| Compound | Symmetry | Theory | Elastic shear modulus [GPa] | E-modulus [GPa] |
|---|---|---|---|---|
| LiCu2TaSe4 | P-42m | DFT-r2SCAN | 13 | 34 |
| InGaSe3 | P61 | r²SCAN+rVV10 | 18 | 46 |